We ran r2SCAN+U on BaNi2(AsO4)2 (R-3) and found that its elastic constant C$_{11}$ is 189 GPa, its elastic constant C$_{12}$ is 71.4 GPa, its elastic constant C$_{13}$ is 40.6 GPa, its elastic constant C$_{33}$ is 59.9 GPa, its elastic constant C$_{44}$ is 45.1 GPa and its elastic constant C$_{14}$ is -6.8 GPa.
When Au$_{2}$NiSn$_{4}$ (C2/m) is calculated with DFT-r2SCAN, the elastic constant C$_{11}$ is 162 GPa, the elastic constant C$_{12}$ is 50.6 GPa, the elastic constant C$_{13}$ is 51.8 GPa, the elastic constant C$_{22}$ is 122 GPa, the elastic constant C$_{23}$ is 75.9 GPa and the elastic constant C$_{33}$ is 118 GPa.